1. monoclinic ZrPtS3Se [Cm]: r2SCAN electron effective mass m* 0.48 mₑ
2. trigonal RbAlAsH [P3m1]: r2SCAN electron effective mass m* 0.20 mₑ
3. Pb6HgSe3Te4 [R3m]: HSE06 electron effective mass m* 0.65 mₑ
4. monoclinic Sr2MgB2S6 [C2/m]: r2SCAN electron effective mass m* 0.82 mₑ
5. trigonal Pb3Hg2ZnS6 [P3m1]: LDA electron effective mass m* 0.15 mₑ
6. KScZr2O6 [Imm2]: PBEsol electron effective mass m* 1.56 mₑ
7. orthorhombic Be2Cd3SSe4 [Imm2]: r2SCAN electron effective mass m* 0.18 mₑ
8. tetragonal K2TeI4 [I4/mmm]: LDA electron effective mass m* 0.35 mₑ
9. monoclinic lanthanum hafnium oxide [C2/m]: AM05 electron effective mass m* 0.54 mₑ
10. IrBiTe [Pca21]: PBEsol (remark: doubtful: two programs disagree under PBEsol) electron effective mass m* 2.39 mₑ
11. pseudocubic Si3P4 [P-43m]: AK13 electron effective mass m* 0.41 mₑ
12. rhombohedral Ba2SrLa4O9 [R3]: PBEsol electron effective mass m* 0.56 mₑ
13. rhombohedral Ba2AuO2I [R-3m]: PBEsol electron effective mass m* 0.59 mₑ
14. rhombohedral InAlO3 [R-3]: r2SCAN+D3(BJ)-ATM electron effective mass m* 0.30 mₑ
15. rhombohedral Li4SrAs2 [R-3m]: BEEF-vdW electron effective mass m* 0.40 mₑ
16. rhombohedral CaZnAsH [R-3m]: r2SCAN electron effective mass m* 0.47 mₑ
17. Cd2MgZn3S6 [P1]: r2SCAN electron effective mass m* 0.20 mₑ
18. Cs2MgSnTe4 [I-42m]: HSE06 electron effective mass m* 0.49 mₑ
19. Ag2CdSnSe2Te2 [Fmm2]: HSE06 electron effective mass m* 0.08 mₑ
20. rhombohedral sodium hexabromoplatinate [R-3]: LDA electron effective mass m* 1.68 mₑ
21. MgPb2SSe2 [Cmc21]: r2SCAN electron effective mass m* 0.23 mₑ
22. NaSrAlH6 [F-43m]: r2SCAN electron effective mass m* 0.53 mₑ
23. SbGaF6 [R-3]: PBEsol (remark: doubtful) electron effective mass m* 0.73 mₑ
24. monoclinic In2GaSe3 [C2/m]: r2SCAN+D3(BJ) electron effective mass m* 0.20 mₑ
25. K3RbSnGeAs4 [P1]: vdW-DF2 electron effective mass m* 0.13 mₑ
26. trigonal Ga2AlPAs2 [P3m1]: HSE06 (remark: doubtful) electron effective mass m* 0.35 mₑ
27. trigonal Cd2HgZn3Te6 [P3m1]: PBEsol electron effective mass m* 0.04 mₑ
28. monoclinic NaAgCd4Ga2Se8 [Pm]: r2SCAN electron effective mass m* 0.12 mₑ
29. orthorhombic K2Li4BiAs [Pmm2]: optB88-vdW electron effective mass m* 0.14 mₑ
30. LiNbTe2 [P63/mmc]: optB88-vdW electron effective mass m* 0.54 mₑ
31. monoclinic Ba3In2As4 [C2/c]: HLE17 electron effective mass m* 0.21 mₑ
32. Y3Tl3S3TeSe2 [Cm]: rev-vdW-DF2 (remark: doubtful) electron effective mass m* 1.29 mₑ